Calculated properties

Task: estimate the r2SCAN result for a (110)-oriented intermetallic Zr3Pd5 surface (P4/mmm) (9.7 Å thick film).
Answer: mean distance to the nearest neighbour 2.725 Å, distance between the film's outermost nuclei 7.361 Å and shortest distance between two atoms 2.678 Å

Task: estimate the r2SCAN result for the (11-20) surface of SrRuFeO6 (P312) (7.6 Å film).
Answer: mean distance to the nearest neighbour 1.865 Å, distance between the film's outermost nuclei 7.504 Å and shortest distance between two atoms 1.659 Å

Task: estimate the r2SCAN result for a (100)-oriented intermetallic Fe5Pd7 surface (C2/m) (19.8 Å thick film).
Answer: mean distance to the nearest neighbour 2.571 Å, distance between the film's outermost nuclei 18.99 Å and shortest distance between two atoms 2.497 Å

Task: estimate the r2SCAN result for a (100)-oriented CrB-type ScGa surface (11.9 Å thick film).
Answer: mean distance to the nearest neighbour 2.660 Å, distance between the film's outermost nuclei 9.776 Å and shortest distance between two atoms 2.532 Å